Crystal; Space group; System; Method; Remark; Result
Al7Cu4Co; Cmm2; -; PBEsol; -; formation energy -0.13 eV/atom
Co6PtMn5; Cmmm; -; r2SCAN; -; largest spin moment on one atom 3.425 μB
Ta2Nb7; C2/m; at 2 GPa; LDA; -; density of states within about 0.2 eV of the Fermi level 1.458 states/eV per atom
Sc3BiO6; R-3; -; r2SCAN0; -; calculated band gap 5.04 eV
TiAl2O5; Pnnm; biaxially strained by +3% in the (010) plane; WC; doubtful; hole mass (harmonic mean over directions) 3.175 m_e
AuGaF5; P4/n; -; PET-MAD-S 1.6 (machine-learned potential); doubtful: it includes the strain energy of another functional's geometry; formation energy -1.91 eV/atom
Al2Mn3PdZr2; P3m1; under biaxial strain of +1.6% in the (10-10) plane, other dimensions fixed; HSE06; -; "density of states within about 0.2 eV of the Fermi level 0.264 states/eV per atom; spin polarisation near the Fermi level -5.50 %; largest spin moment on one atom 4.156 μB"
TiS3; P21/m; +4.5% shear strain between [010] and [001]; r2SCAN+D3(BJ); -; electron effective mass 0.86 m_e
A15 AuNb3; -; biaxially strained by +3% in the (111) plane; r2SCAN; -; "density of states within about 0.2 eV of the Fermi level 1.347 states/eV per atom; mean in-plane stress, positive in tension 5.873 GPa"
GaInB2P4; P1; -; PET-OMat-S (machine-learned potential); -; formation energy -0.05 eV/atom
Cu4CdHgI8; Amm2; -; ωB97X; -; calculated band gap 6.43 eV
Bi2Sr2O2Se3; C2/m; under an applied pressure of 6 GPa; r2SCAN-L; -; calculated smallest direct gap 1.427 eV
NdAs2O4Cl; P4/mmm; -; BEEF-vdW; -; magnetic moment 0.37 μB/atom
Lu6Se5; C2/m; +1.6% biaxial strain in the (001) plane; PET-OMat-S (machine-learned potential); -; "energy relative to the unstrained cell 3.634 meV/atom; mean in-plane stress, positive in tension 1.518 GPa"
K2CuAuCl6; I4/mmm; -; r2SCAN0; doubtful: the step to a band edge, which was taken from another method's bands, may not hold here; calculated smallest direct gap 1.706 eV
BiBaS3; Pm-3m; -; r2SCAN; -; formation energy -0.99 eV/atom